crystal & method & remark & result \\
\hline
step in which adsorbed CH$_{3}$NC and adsorbed O react to give adsorbed CH$_{2}$NC and adsorbed OH on Mo(110) & harmonic transition-state theory on r2SCAN+rVV10//rev-vdW-DF2 & the same calculation in rev-vdW-DF2 missed its lab check on barriers & log10 of the forward rate coefficient in s⁻¹ per surface site at 200 °C, for unit coverages of the reactants -6.2; log10 of the forward rate coefficient in s⁻¹ per surface site at 300 °C, for unit coverages of the reactants -2.9; log10 of the forward rate coefficient in s⁻¹ per surface site at 400 °C, for unit coverages of the reactants -0.6; log10 of the reverse reaction rate per site in s⁻¹ at unit coverages and 300 °C 7.2 \\
the reaction Ru(CH3C(CH2)CHC(CH2)CH2)(EtCp)* → Ru(EtCp)* + CH3C(CH2)CHC(CH2)CH2* on Ru(10-15) & harmonic transition-state theory on r2SCAN+rVV10//rev-vdW-DF2 & the same calculation in rev-vdW-DF2 missed its lab check on barriers & log10(k$_{1}$/s⁻¹), forward step, T = 200 °C 11.3; log10(k$_{1}$/s⁻¹), forward step, T = 300 °C 11.6; log10(k$_{1}$/s⁻¹), forward step, T = 400 °C 11.8; log10 of the reverse reaction rate per site in s⁻¹ at unit coverages and 300 °C -1.0 \\